First-principles data

r2SCAN run on Ni1 Si1(1 0 0) in Pmmn, #59, 10.4 Å thick layer (remark: doubtful: it includes the strain energy of another functional's geometry) finished: E_surf = 1.60 J/m^2
PBEsol run on Ag3 Ni2, slab cut parallel to the (100) plane, around 8 Å in thickness finished: total magnetic moment per atom = 0.06 μB per atom